First-principles data

Ca3Pd2Sn3 (space group C2/m) / DFT (r2SCAN) / NN Pd–Sn separation: 2.66 Å / NN Ca–Pd separation: 2.77 Å / NN Ca–Sn separation: 3.24 Å